Simulation summary

| formula | space group | functional | remark | result |
|---|---|---|---|---|
| Na3AuSe2 | R-3c, No. 167 | r²SCAN+rVV10 | - | shear modulus μ 13.2 GPa; tensile modulus 34 GPa |
| Sc(CN2)F | P2/m, No. 10 | r²SCAN | - | net magnetization 0.00 Bohr magnetons per atom |
| BaRu(CN)2 | P2_1/m, No. 11 | r²SCAN | the magnetic order is undecided | net magnetization 0.09 Bohr magnetons per atom |
| YAuTe2 | C2/m | rev-vdW-DF2 | - | enthalpy of formation -0.76 eV atom⁻¹ |
| Li7Sn | R-3m, No. 166 | GGA-PBE | - | net magnetization 0.00 Bohr magnetons per atom |
| BaHg2InTe4 | P222 | r²SCAN | - | volumetric mass density 6.82 g cm⁻³; energy relative to competing phases 14 meV atom⁻¹; crystal binding energy relative to isolated atoms 2.56 eV atom⁻¹ |
| BeZrN2 | I-42d, No. 122 | HSE | - | calculated smallest direct band-gap energy Eg,dir 3.00 eV |
| Ba2CoGe2O7 | P-42_1m, No. 113 | r²SCAN | - | volumetric mass density 5.02 g cm⁻³; energy relative to competing phases 3 meV atom⁻¹; crystal binding energy relative to isolated atoms 5.32 eV atom⁻¹ |